DFT results

LDA run on Cd2GeSe4 [I-42m], +0.8% biaxial strain in the (001) plane finished: energy relative to the unstrained cell = 0.214 meV/atom, mean in-plane stress, positive in tension = 0.205 GPa